Q: What does LAK on r2SCAN geometries give for an H atom (neighbours Ga at 1.56 Å (which has 3 O), Ga at 2.00 Å (4 O); nearest O at 2.25 and 2.50 Å) at interstitial H (charge -1; as H on metal; nearest metals Ga at 1.6 Å, Ga at 2.0 Å, Ga at 2.8 Å, Zn at 3.3 Å and In at 3.4 Å) in InGaZnO₄ in a low-density amorphous state at 4.75 g/cm³ (remark: such values missed their lab check, which had only other elements; a learned potential made the glass; usually not the lowest form at this charge)?
A: The ²H quadrupole coupling constant C_Q is 0.096 MHz and the EFG tensor asymmetry is 0.03.

Q: What does ωB97X-D3(BJ) give for gaseous SnHCl3⁺ (doublet, cation of: trichlorohydridotin)?
A: The maximum bond angle θ(Cl-Sn-H) is 125 degrees.

Task: estimate the harmonic transition-state theory on r2SCAN+rVV10//rev-vdW-DF2 result for adsorbed TaI₅ + adsorbed H → adsorbed TaI₄ + adsorbed HI on Si-terminated TaSi₂(101̄2) (remark: the same calculation in rev-vdW-DF2 missed its lab check on barriers; the barrier may be far too high, as the path may not begin at the reactant's lowest pose; only an estimate, as no saddle converged).
Answer: log10 of the forward rate constant in s⁻¹ at 200 °C, per site at unit coverages -12.8, log10 of the forward rate constant in s⁻¹ at 300 °C, per site at unit coverages -8.1, log10 of the forward rate constant in s⁻¹ at 400 °C, per site at unit coverages -4.9 and log10 of the backward rate constant in site⁻¹ s⁻¹ at 300 °C and unit coverages -6.2

Q: What does r2SCAN+rVV10 give for the reaction O-H* + AlMe2(OiPr) → O-AlMe(OiPr)* + CH4 (AlMe2(OiPr) = isopropoxodimethylaluminium) on amorphous SiO₂ with 4.1 OH/nm² (1.45 nm² surface unit cell) (remark: one patch of a glass that a learned potential made; the slab has a lower form)?
A: The dTS(H–C) of the bond formed in the reaction is 1.56 Å, the dTS(Al–O) of the bond formed in the reaction is 1.82 Å, the dTS(O–H) of the bond cleaved in the reaction is 1.10 Å, the dTS(Al–C) of the bond cleaved in the reaction is 2.06 Å and the lower bound on ν_imag of the transition state is 487 cm-1.

Task: estimate the ωB97M-V//ωB97X-D3(BJ) result for gaseous Se(SiH3)2 (name: bis(silyl)selenium) (remark: not checked against measurements; the ion is at best metastable).
Answer: adiabatic electron affinity (AEA) -0.03 eV and vertical detachment energy of the anion 1.84 eV

Q: What does transition-state theory on optB88-vdW//r2SCAN+rVV10 give for the reaction O-H* + HfCl4 → O-HfCl3* + HCl at a full inhibitor layer of aniline (bound by aniline + OH* → C6H6N* + H2O; 3.6 per nm²) on native oxide of Co metal (wurtzite CoO(0001) model, 5.7 bridging OH groups per nm²) (in-plane cell area 1.40 nm², pressure of the gas 10 Pa) (remark: not checked against measurements; a higher saddle may lie on the way; from a constrained structure, not a true saddle; the rate leaves out the wait in a deeper state, so may be far too fast; this method nearly closes the oxide's gap; with estimated vibrations)?
A: The Arrhenius activation energy at 250 °C, relative to the adsorbed state is 1.05 eV, the log10 of the rate constant from the adsorbed state in s⁻¹ at 250 °C is 3.0 and the log10 of the reaction probability per impingement at T = 250 °C is 0.0.

Q: What does r2SCAN+rVV10 give for BMe3 adsorbed on bare Si(100), with buckled dimers (p(2×2)) (0.85 intact molecules per nm²) (remark: this method missed its lab check; at best metastable, as a reacted form is lower in r2SCAN+rVV10)?
A: The E_ads (negative for stable adsorption) is -0.61 eV.

Task: estimate the rev-vdW-DF2//r2SCAN+rVV10 result for the reaction Hf(NMe2)4 → Hf(NMe2)3* + NMe2* (Hf(NMe2)4 = tetrakis(dimethylamido)hafnium) at a full inhibitor layer of aniline (bound by aniline → C6H6N* + ½ H2; 1.9 per nm²) on bare Ru(0001) (1.57 nm² cell) (remark: not checked against measurements; from a constrained structure, not a true saddle).
Answer: ETS − E(separated reactants) 0.64 eV, reaction barrier from the adsorbed state 1.53 eV and transition-state energy difference between the inhibited and uninhibited surfaces (inhibited − uninhibited, each at its best site) 3.20 eV

Task: estimate the r2SCAN result for a Zn atom (bonded to 3 O; to 4 O without the defect; 2.08 Å from the defect) at an O vacancy holding one H (charge +1; as H on metal; the missing O was bonded to 1 Ga and 3 Zn; nearest metals Zn at 1.7 Å, Zn at 1.9 Å, Zn at 2.1 Å, Ga at 2.7 Å and In at 3.5 Å) in amorphous mixed oxide of indium, gallium and zinc in the atomic proportions 1:2:1 (remark: such values missed their lab check; a learned potential made the glass; the sign means little, as η is near 1).
Answer: ⁶⁷Zn quadrupolar coupling constant C_Q 40.2 MHz and EFG tensor asymmetry 0.96

Q: What does PBE0-D3(BJ)/SMD//B3LYP-D4 give for the aqueous cleavage of the Si-O bond of Si(OH)2-O in the ring Si(OH)2O(Si(OH)2O) (a cluster model of strained SiO2) by acid hydrolysis with H3O⁺ (3 additional explicit water molecules, 1 M etchant, associative pathway, not the lowest path found) (remark: this method missed its lab check; probably too high, as the hydronium must stay beside the bond)?
A: The largest free energy barrier at 25 °C measured from the reactants or any preceding minimum is 55.2 kJ mol⁻¹.

Task: estimate the transition-state theory on HSE06-D3(BJ)//r2SCAN+rVV10 result for the reaction N-H* + SnCl4 → N-SnCl3* + HCl on a-Si₂N₂O (NH₂: 1.7 nm⁻², OH: 3.4 nm⁻², NH: 3.4 nm⁻²) (in-plane cell area 1.18 nm², pressure of the gas 10 Pa) (remark: r2SCAN+rVV10 missed its lab check on sticking probabilities; a higher saddle may lie on the way; an upper limit; its edge-sharing tetrahedra may be unusually reactive; one patch of a glass that a learned potential made; the slab has a lower form).
Answer: Arrhenius activation energy at 250 °C, relative to the adsorbed state 0.77 eV, log10 of the rate constant from the adsorbed state in s⁻¹ at 250 °C 5.7 and log10 of the reaction probability per impingement at T = 250 °C -1.1

Task: estimate the DD-RSH-CAM result for the point defect Ge_{As} in AlAs.
Answer: shortest Ge–Al separation, defect charge +1 2.48 Å, displacement of Ge from the lattice site in charge state +1 0.08 Å, shortest Ge–Al separation, defect charge 0 2.44 Å and displacement of Ge from the lattice site in charge state 0 0.08 Å

Task: estimate the r2SCAN-D4//ωB97X-D3(BJ) result for gaseous CCl2BrI (name: bromodichloroiodomethane) (remark: the ion is at best metastable).
Answer: adiabatic ionization potential 9.33 eV

Q: What does HSE06 on r2SCAN geometries give for an In atom (bonded to 6 O; 2.68 Å from the defect) at interstitial H (charge +1; as a hydroxyl; nearest metals Zn at 2.3 Å, Zn at 2.5 Å, Zn at 2.5 Å, In at 2.6 Å and In at 2.7 Å) in amorphous mixed oxide of indium, gallium and zinc in the atomic proportions 3:1:2 (remark: such values missed their lab check, which had only other elements; a learned potential made the glass)?
A: The indium-115 quadrupolar coupling C_Q is -112 MHz.

Q: What does r2SCAN give for an O atom (bonded to 4 Ga; 2.38 Å from the defect) at an O vacancy holding two H (charge +2; as one H on metal and a hydroxyl; the missing O was bonded to 3 Ga; nearest metals Ga at 1.8 Å, Ga at 1.9 Å, Ga at 2.2 Å, Ga at 2.8 Å and Ga at 2.9 Å) in Ga₂O₃ in the amorphous phase (remark: not checked against measurements; a learned potential made the glass; without the cell's charged background, about 0.2 eV higher per unit of positive charge; with the core hole its sign may differ)?
A: The initial-state O 1s binding energy relative to the average for oxygen in the defect-free film is 0.24 eV and the initial-state contribution to the O 1s binding energy shift, referenced to the same atom with no defect present is 0.39 eV.

Task: estimate the r2SCAN+rVV10//rev-vdW-DF2 result for the dissociation of adsorbed CF₃C(O)CC(CF₃)O into adsorbed CF₂C(O)CC(CF₃)O and F on Rh(211) (remark: not checked against measurements; the slab's lower magnetic state isn't used).
Answer: ΔE_rxn (species adsorbed separately) -0.89 eV

Q: What does ωB97M-V//ωB97X-D3(BJ) give for the polar dissociation of an isolated FeI(CO) molecule to FeI⁻ and CO⁺ by electron impact (remark: not checked against measurements)?
A: The minimum energy thermochemically required for the reaction at 0 K is 14.00 eV.

Q: What does rev-vdW-DF2 give for the Cu(111) slab with a single As-for-Cu substitution at 4.1 Å depth?
A: The Δz of As from the topmost clean-surface atoms (positive outward) is -4.13 Å, the off-center displacement of As is 0.02 Å, the nearest-neighbor As–Cu distance is 2.58 Å, the net Bader charge of As is -0.24 e and the maximum host-atom displacement is 0.05 Å.

Q: What does r2SCAN give for the CsCl-type NiAl(110)/12.1 Cl atoms per nm²/CsCl-type NiAl(110) junction (bottom-to-top order, close-packed directions parallel) (remark: an idealized interface; a lower structure may exist)?
A: The average net charge of the interlayer's chlorine atoms from Bader partitioning is -0.80 e, the minimum Cl-Al distance is 2.21 Å and the minimum Cl-Ni distance is 2.34 Å.

Task: estimate the LDA on PBEsol geometries result for amorphous Rh80O20 (melt-quenched) (remark: a learned potential made the glass).
Answer: electronic DOS N(εF) per atom 1.3 states/(eV atom)

Task: estimate the HSE06 ΔSCF on r2SCAN geometries result for C on B's site next to interstitial H in BN (F-43m) (charge 0, atom: N with 1 H at 1.27 Å and 3 B at 1.47 Å, 1.3 Å from the defect) (remark: such values missed their lab check).
Answer: N 1s core-level shift (CLS) referenced to the ideal bulk crystal -2.38 eV

Task: estimate the rev-vdW-DF2 result for Ge in place of one Mo atom 4.0 Å below the stepped Mo(321) surface (remark: this method missed its lab check on pure metals).
Answer: formation energy of substitutional Ge on the Mo site (referenced to the elemental solids) 0.13 eV

Q: What does HISS give for a near-interface O vacancy with added NH, for a-SiO₂ on a-InGaZnO₄ (0.8 Å into the a-InGaZnO₄ from interface 1) (remark: one site in one model; a lower structure may be missing; includes a wider rearrangement of the stack; not checked against measurements)?
A: The BE relative to a free NH radical (positive = bound), charge state +2 initial and final is 2.21 eV, the energy released on binding a free NH radical with the Fermi level at the top of the amorphous InGaZnO₄ valence band is 2.21 eV and the E_bind relative to a free NH radical (EF = EV + Eg/2 in amorphous InGaZnO₄, positive if exothermic) is 2.21 eV.

Q: What does r2SCAN + Boltzmann transport with a constant mean free path give for SnTa3S6 (P63/mcm) (r2SCAN structure) (remark: not checked against measurements)?
A: The transverse orbital magnetoresistance Δρ/ρ at Bλ = 100 T nm (averaged over three axes) is 2.4 %, the transverse orbital magnetoresistance Δρ/ρ at Bλ = 1000 T nm (averaged over three axes) is 53 %, the longitudinal orbital MR ratio [ρ(B) − ρ(0)]/ρ(0) at Bℓ = 100 T nm, three-axis mean is 0.093 % and the longitudinal orbital MR ratio [ρ(B) − ρ(0)]/ρ(0) at Bℓ = 1000 T nm, three-axis mean is 0.56 %.